C23H12OS2 [C2] by HSE06 => calculated smallest direct gap 1.33 eV, calculated band-gap energy (incl. SOC) 1.29 eV
AgIO4 [I4_1/a] by HSE06 => calculated smallest direct gap 1.96 eV, calculated band-gap energy (incl. SOC) 1.62 eV, calculated smallest same-k valence-to-conduction gap with SOC 1.81 eV [expt.: band gap = 1.69 eV (direct)]